DFT results

We ran r²SCAN on GdFe2Ge2 in I4/mmm (remark: the magnetic order is undecided) and found that its magnetic moment is 2.5 μB/atom.